[DFT (r2SCAN)] SmB2C2 [P4/mbm]: ħω_ph at 50% of cumulative ρ(77 K) = 15 meV
[DFT (r2SCAN)] Ti2InC [P6_3/mmc, no. 194]: ħω_ph at 50% of cumulative ρ(77 K) = 17 meV
[DFT (r2SCAN)] Sr2Pt2Cu [Immm, no. 71]: ħω_ph at 50% of cumulative ρ(77 K) = 9.5 meV
[DFT (r2SCAN)] CaLaSn2 [Amm2]: ħω_ph at 50% of cumulative ρ(77 K) = 11 meV